Calculated properties

Pb6TeSe3Br4 in P1
functional: DFT (LDA)
remark: doubtful: it includes the strain energy of another functional's geometry
energy of mixing ΔE_mix (reference states: Pb3Te2Br2 and Pb3Se2Br2, both in space group C2/m): 3.774 meV/atom

Pb6Te3SeBr4 in P1
functional: revTPSS
remark: doubtful: it includes the strain energy of another functional's geometry
energy of mixing ΔE_mix (reference states: Pb3Te2Br2 and Pb3Se2Br2, both in space group C2/m): 3.344 meV/atom